Calculated properties

According to r2SCAN+U, tavorite-type ferric hydroxysulfate has a calculated density of 3.29 g/cm3. At the r²SCAN level, F5GaSn [C2/c] shows a calculated density of 4.81 g/cm3. At the r2SCAN+U level, LaNiO3 [Imma] shows a calculated density of 7.17 g/cm3. When LaNiO3 (rhombohedral, R-3c) is measured, the density is 7.219 g/cm³. At the r²SCAN level, Zr3Mn2 [C2/c] shows a calculated density of 6.41 g/cm3.